Computed values

LDA predicts that Ra2NaO6I (space group Fm-3m, cubic) has an electron band mass of 0.42 m0.
HSEsol predicts that Fe2AsPTe2 (space group P-1, triclinic) (remark: doubtful) has an electron band mass of 1.19 m0.